Calculations on orthorhombic InS with the Bethe-Salpeter equation for an X-ray absorption spectrum (on r2SCAN's bands) yield a cross-section at the first peak of the S K edge by the Bethe-Salpeter equation of 0.25 Mb.
Calculations on K2Cu2ThS4 (potassium copper thorium sulfide) (C2/m, #12) with the Bethe-Salpeter equation for an X-ray absorption spectrum (on r2SCAN's bands) (remark: at one of S's 2 sites) yield a cross-section at the first peak of the S K edge by the Bethe-Salpeter equation of 0.17 Mb.